a Si vacancy near the interface between SiO2 and relaxed Si0.5Ge0.5(001) (0.8 Å into the Si0.5Ge0.5 from interface 2, at a site bonded to 1 Ge + 2 O + 1 Si) was studied in HSE06 (remark: one site in one model; shallow levels aren't counted; the defect moves or rebonds away from this site), where its charge state with minimum formation energy at the Si0.5Ge0.5 VBM equals 0.00 e and its q(EF = E_CBM), Si0.5Ge0.5 equals -2 e.
a Si vacancy with added H near the interface of pseudomorphic Si0.5Ge0.5 on Si(001) (3.4 Å into the Si from interface 1) was studied in HSE06 (remark: one site in one model; shallow levels aren't counted), where its charge state with minimum formation energy at the Si0.5Ge0.5 VBM equals 0.00 e and its q(EF = E_CBM), Si0.5Ge0.5 equals -1 e.